First-principles data

Crystal & Symmetry & Case & Method & Remark & Result \\
\hline
NaAgSc2Te4 & No. 123 & - & r2SCAN & without LO-TO splitting & highest optical phonon frequency at Γ 237 1/cm \\
SrTiO3 & No. 74 & -1.5% uniaxial strain parallel to [100] & RPBE & - & strain-induced change in total energy 2.448 meV atom⁻¹; uniaxial tensile stress (negative in compression) -4.134 GPa \\
WZ AlAs & - & - & PBEsol & - & lowest optical phonon frequency at Γ (imaginary shown as negative) 67.12 1/cm \\
Cd4SSe3 & No. 8 & - & PBE & - & lattice constant a 16.03 Å; b lattice parameter 4.340 Å; cell length c 7.515 Å; ρ 5.167 g/cc; mean nearest-neighbour (NN) spacing 2.630 Å; β angle of the conventional unit cell 118.0 ° \\
CdMnTe2 & No. 156 & - & PBEsol & not the ground state & lattice constant a 4.515 Å; cell length c 7.316 Å; ρ 5.431 g/cc; mean nearest-neighbour (NN) spacing 2.726 Å \\
Ni3Cu3Sn2 & No. 38 & biaxial ε_∥ = +0.75%, (001) plane & PBEsol & - & maximum first-shell Sn–neighbour separation r_max 2.717 Å; strain perpendicular to the (001) plane -0.746 % \\
theta-TaN & No. 187 & +2.4% uniaxial strain parallel to [1-100] & r2SCAN+SOC & - & mean density of states in a window of roughly ±0.2 eV centred on E_F 0.016 states/eV per atom \\
MnSnCl6 & No. 146 & - & LDA & - & total magnetic moment per atom 0.62 Bohr magnetons per atom \\
Ba3Sn2TiO9 & P4/mmm & - & BLYP & - & harmonic mean of the directional hole effective masses 1.880 m0 \\
RuAs4 & No. 14 & - & r2SCAN & - & heat of formation -0.22 eV atom⁻¹ \\
Si3As4 & No. 159 & biaxial ε_∥ = -2.4%, (0001) plane & PBEsol & - & lowest optical phonon frequency at Γ (imaginary shown as negative) 46.40 1/cm \\
MoSSe & - & 2D sheet, +3% in-plane biaxial strain & PBEsol & - & CBM depth below vacuum 4.40 eV \\
InAlSb2 & No. 156 & - & GW (G0W0@LDA) & - & calculated minimum vertical band gap 0.799 eV \\
HfWO5 & Pm & +3% biaxial strain in the (100) plane, other dimensions held & PBEsol & doubtful: the gap is so narrow that the bands may be crossed or inverted & calculated electronic band gap 0.07 eV \\
TaW3Mo2N6 & No. 156 & biaxial ε_∥ = -0.8%, (0001) plane & PET-OMat-S (machine-learned potential) & - & volume 10.3 Å^3/atom \\
rock-salt SnSb & Fm-3m & - & PBEsol+SOC & - & mean density of states in a window of roughly ±0.2 eV centred on E_F 0.457 states/eV per atom; Fermi velocity averaged over the Fermi surface 12.96 10⁵ m/s \\